Simulation summary

substrate-free HfO₂ film 8 cation layers thick, cut parallel to the (001) plane of the monoclinic P21/c crystal, in-plane lattice relaxed, with areas as cut, bare | r²SCAN+rVV10 (remark: this method missed its lab check) | surface relaxation of the metal-layer spacing d_1,2 compared with the bulk crystal (first layer outermost, mean of both surfaces) 0.9 % | surface relaxation of the metal-layer spacing d_2,3 compared with the bulk crystal (first layer outermost, mean of both surfaces) 3.3 % | surface relaxation of the metal-layer spacing d_3,4 compared with the bulk crystal (first layer outermost, mean of both surfaces) 1.1 % | surface relaxation of the metal-layer spacing d_4,5 compared with the bulk crystal (first layer outermost, mean of both surfaces) 2.7 %
a free-standing (112) film of 16 cation layers cut from tetragonal (P42/nmc) ZrO2, indexed on a 3.6 × 3.6 × 5.2 Å cell, bare | r²SCAN+rVV10 (remark: this method missed its lab check) | surface relaxation of the metal-layer spacing d_1,2 compared with the bulk crystal (first layer outermost, mean of both surfaces) -16.1 % | surface relaxation of the metal-layer spacing d_2,3 compared with the bulk crystal (first layer outermost, mean of both surfaces) 9.8 % | surface relaxation of the metal-layer spacing d_3,4 compared with the bulk crystal (first layer outermost, mean of both surfaces) -1.6 % | surface relaxation of the metal-layer spacing d_4,5 compared with the bulk crystal (first layer outermost, mean of both surfaces) 0.4 % | surface relaxation of the metal-layer spacing d_5,6 compared with the bulk crystal (first layer outermost, mean of both surfaces) 0.1 % | surface relaxation of the metal-layer spacing d_6,7 compared with the bulk crystal (first layer outermost, mean of both surfaces) 0.0 %